Calculated properties

crystal & symmetry & functional & result \\
\hline
tetragonal Hf4AgIn3 & I4/mmm & DFT (r2SCAN) & single-crystal elastic constant C11 160 GPa; single-crystal elastic constant C12 83.3 GPa; single-crystal elastic constant C13 87.0 GPa; single-crystal elastic constant C33 157 GPa; single-crystal elastic constant C44 78.3 GPa; single-crystal elastic constant C66 36.0 GPa \\
monoclinic GaCrS3 & C2/c & r2SCAN shifted to the HSE06 gap & index of refraction at 21° to the a-axis for a wavelength of 589 nm 3.11; n(589 nm) at 18° from c 3.15; index of refraction at 589 nm along a principal axis tilted 16° from b 3.18 \\
CaSc2MoO6 & P1 & r2SCAN+U & antiferromagnetic ordering temperature 8.0 K; magnetic transition temperature (MFA) 10 K; ΘCW -4.6 K; energy span of the magnon dispersion 3.1 meV; spin-wave velocity along the fastest direction 1.3 km/s; lowest magnon velocity 0.90 km/s \\
monoclinic PdSn4S3 & Pm & r2SCAN+rVV10 & average interband contribution to Im(ε) in the 800–2500 nm range 11 \\
tetragonal BaCuAuSn2 & I-4m2 & DFT (r2SCAN) & DOS at EF 0.36 per eV per atom \\
monoclinic SrPtBr6 & C2/c & r2SCAN+rVV10 & electron density-of-states effective mass 2.2 m_0; 300 K effective density of conduction-band states NC 8.4e+19 per cm³; energy separation to the next conduction band 0.13 eV; hole effective mass mp* 3.6 m_0; hole density-of-states effective mass 7.3 m_0; effective density of states in the valence band at room temperature 5e+20 per cm³ \\
orthorhombic KCuAm2Se4 & Cmcm & r2SCAN+rVV10 & local magnetic moment on Cu -0.15 μB; local magnetic moment on Am 6.04 μB \\
tetragonal RuRh6Pd & P4/mmm & DFT (r2SCAN) & volume-normalised absorption cross-section of a small spherical particle in water over 400–700 nm 6.3 μm²/μm³; volume-normalised absorption cross-section of a small spherical particle in water over 700–1350 nm 1.3 μm²/μm³ \\
NiPtGe2 & P21/m & DFT (r2SCAN) & shear modulus G 65.2 GPa; Young's modulus 172 GPa; Poisson's coefficient ν 0.31; calculated density 11.1 g cm⁻³; bulk modulus under hydrostatic loading 153 GPa; universal anisotropy index A^U 0.65 \\
rhombohedral Cd3Zn3(BO3)4 & R3 & r2SCAN shifted to the HSE06 gap & direct absorption onset at α = 1 μm⁻¹ 4.55 eV; calculated excess of the optical onset over the energy gap 0.70 eV; direct absorption onset at α = 10 μm⁻¹ 5.88 eV; direct absorption coefficient at 589 nm 0.00 per μm; ideal solar cell efficiency for a 0.5 μm thick absorber with direct absorption only 0.0 % \\
LiCa2InO4 & P2/m & DFT (r2SCAN) & electron mass 19° off the ab-plane normal 0.41 m_0; effective electron mass m*e (⊥ to that direction) 0.37 m_0 \\
hexagonal Y3Rh2PdSn3 & P-62m & DFT (r2SCAN) & shortest Pd–Sn distance 2.78 angstrom; shortest Rh–Sn distance 2.82 angstrom; shortest Y–Rh distance 2.99 angstrom \\
YFe4Ge6 & I-42m & DFT (r2SCAN) & V/N 15 Å³ per atom \\
monoclinic Rb3PaPu2Se6 & C2/m & r2SCAN+rVV10 & unsigned on-site spin magnetic moment (Pa, w/ SOC) 1.01 μB; unsigned on-site spin magnetic moment (Pu, w/ SOC) 4.92 μB; total spin moment M_spin with spin–orbit coupling (SOC) 11.63 μB per formula unit \\
tetragonal NiPt8 & I4/mmm & DFT (r2SCAN) & DOS at EF 0.88 per eV per atom \\
monoclinic aminosuccinic acid & P2_1 & hybrid DFT (HSE06) & calculated band gap 6.2 eV \\
triclinic C12H9ClMnN8 & P-1 & r2SCAN+rVV10 & calculated band gap 0.7 eV \\
Hf3Ru5B2 & P4/mbm & DFT (r2SCAN) & enthalpy of formation -0.7 eV per atom \\
Gd2AuAl6Si4 & R-3m & DFT (r2SCAN) & mean atoms-in-molecules (AIM) basin volume for Gd 18.6 Å3; mean atoms-in-molecules (AIM) basin volume for Au 38.6 Å3; mean atoms-in-molecules (AIM) basin volume for Al 8.0 Å3; mean atoms-in-molecules (AIM) basin volume for Si 33.4 Å3 \\
rhombohedral TiRuF6 & R-3 & hybrid DFT (HSE06) & calculated minimum direct band gap 2.07 eV; calculated energy gap including spin-orbit interaction 1.80 eV; calculated lowest direct bandgap including spin-orbit interaction 1.97 eV \\
trigonal Nb2Ru4Zn3 & P-3m1 & DFT (r2SCAN) & R(450 nm) 62 %; R(550 nm) 59 %; R(633 nm) 60 %; R(650 nm) 60 % \\
tetragonal YZrMn4Ge4 & P4/mmm & DFT (r2SCAN) & real part of the dielectric function at 633 nm 6.7; imaginary permittivity ε″ at 633 nm 18 \\
tetragonal TiTaMo6 & P4/mmm & DFT (r2SCAN) & imaginary part of the interband dielectric function at 0.5 eV 61; imaginary part of the interband dielectric function at 0.75 eV 44; imaginary part of the interband dielectric function at 1 eV 37; imaginary part of the interband dielectric function at 1.25 eV 37; imaginary part of the interband dielectric function at 1.5 eV 34; imaginary part of the interband dielectric function at 2 eV 26 \\
trigonal NdPmO2Se & P3m1 & DFT (r2SCAN) & hole effective mass in the ab plane 0.63 m_0; hole effective mass along the c axis 3.2 m_0 \\
La5AgSn3 & P63/mcm & DFT (r2SCAN) & enthalpy of formation -0.8 eV per atom \\
monoclinic Rb2U3WO12 & C2/m & r2SCAN+U shifted to the HSE06 gap & direct absorption onset at α = 1 μm⁻¹ 2.91 eV; calculated excess of the optical onset over the energy gap 0.01 eV; direct absorption onset at α = 10 μm⁻¹ 4.52 eV; direct absorption coefficient at 589 nm 0.00 per μm; ideal solar cell efficiency for a 0.5 μm thick absorber with direct absorption only 0.8 % \\
tetragonal MnAu3 & P4/mmm & DFT (r2SCAN) & shortest Mn–Au distance 2.80 angstrom; Au–Au nearest-neighbor distance 2.81 angstrom \\
tetragonal Zr2Pd2In & P4/mbm & DFT (r2SCAN) & imaginary part of the interband dielectric function at 0.5 eV 48; imaginary part of the interband dielectric function at 0.75 eV 32; imaginary part of the interband dielectric function at 1 eV 31; imaginary part of the interband dielectric function at 1.25 eV 40; imaginary part of the interband dielectric function at 1.5 eV 24; imaginary part of the interband dielectric function at 2 eV 22 \\
rhombohedral KBa2Zn3F12 & R-3m & DFT (r2SCAN) & net magnetization 0.044 T; spin polarization at EF -100 % \\
orthorhombic Ag14ZnIn & Amm2 & DFT (r2SCAN) & In 5p electron count per atom (filled states) 2.9; In 5p-band center vs. EF (occupied states) -3.43 eV \\
Ta2Nb5Mo4 & C2/m & DFT (r2SCAN) & shortest Nb–Mo distance 2.73 angstrom; shortest Ta–Mo distance 2.76 angstrom \\
orthorhombic Ba4BiInO8 & Cmmm & r2SCAN shifted to the HSE06 gap & na(589 nm) 2.11; nb(589 nm) 2.15; refractive index n in the crystallographic c direction at λ = 589 nm 2.11 \\